Computed values

| compound | space group | theory | total magnetic moment per atom [Bohr magnetons per atom] |
|---|---|---|---|
| TlNiIrCl₆ | P312 | r2SCAN+U+rVV10 | 0.00 |
| LiAgCuCl4 | Imma | r2SCAN+U | 0.00 |